Computed values

| Formula | Space group | Theory | Remark | Result |
|---|---|---|---|---|
| V2W2O9 | R-3c, No. 167 | HSE | - | maximum on-site magnetic moment 1.47 μ_B; μ_0M_s 0.00 T; magnetic energy difference ΔE = E_other − EFM (lowest-energy other order) -63 meV per magnetic atom |
| orthorhombic BiFeO3 | - | HSE | with spin-orbit coupling | decomposition energy (negative if stable) 73 meV per atom |
| MgNb2N4 | R-3m, No. 166 | r²SCAN | - | net magnetic moment μ 0.0 Bohr magnetons per atom |
| ZnMnSe2 | I-42d | HSE | - | calculated Eg 3.0 eV |
| KFe5O8 | P4332, No. 212 | r2SCAN+U | - | modulus of rigidity 70 GPa; E-modulus 186 GPa |
| Ni3VO5 | P-1, No. 2 | r2SCAN+U | - | calculated Eg^dir 1.63 eV |
| SnSi5 | Cmce | r²SCAN | - | E_f 0.1 eV per atom |
| RuWO4N | C2/c, No. 15 | r2SCAN+rVV10 | - | calculated density 7.80 g/cm^3; decomposition energy (negative if stable) 207 meV per atom; E_coh per atom 5.87 eV per atom; total density of states (TDOS) at EF 0.07 per eV per atom |